## Mn2C (P-31m)
r2SCAN results
E_form: 0.0 eV atom⁻¹

## (COS)(CO2)7 (R3), (02-21) surface
r2SCAN+rVV10 results
surface energy per unit area: 0.1 J/m2